{"compound": "CsSe2O6", "space_group": "Fd-3m", "method": "MACE-MPA-0 (machine-learned potential)", "longitudinal acoustic velocity (polycrystalline average) [km s⁻¹]": 6.059, "transverse sound velocity v_t of the polycrystalline aggregate [km s⁻¹]": 3.605, "elastic Debye temperature θ_D [K]": 494.4}
{"compound": "Al3NP2", "space_group": "C222", "method": "MACE-MPA-0 (machine-learned potential)", "remark": "without LO-TO splitting", "highest Γ-point phonon frequency [cm⁻¹]": 532}
{"compound": "Ga2PAs", "space_group": "P3m1", "system": "(0001)-plane biaxial strain: +1.6%", "method": "DFT (PBEsol)", "lowest Γ-point phonon frequency excluding acoustic modes (imaginary reported as negative) [cm⁻¹]": 64.65}
{"compound": "InAlO3", "space_group": "R32", "method": "DFT (PBEsol)", "volume per atom [Å3/atom]": 10.6}
{"compound": "trirutile Cr2TeO6", "method": "DFT (PBE)", "remark": "not the ground state", "magnetization M [μB per atom]": 0.66}
{"compound": "2H-CuGaO2", "system": "(0001)-plane biaxial strain: +2%", "method": "PET-MAD-S 1.6 (machine-learned potential)", "elastic strain energy [meV/atom]": 7.802, "direction-averaged in-plane stress σ_ip (positive for tension) [GPa]": 5.517}
{"compound": "In6As3SbP2", "space_group": "P31m", "system": "-1% uniaxial strain along [0001]", "method": "DFT (PBEsol)", "mean transverse strain ε_trans [%]": 0.226}
{"compound": "Rb2AgCrF6", "space_group": "Fm-3m", "system": "-3% uniaxial strain along [110]", "method": "DFT (PBE)", "computed bandgap energy [eV]": 1.69}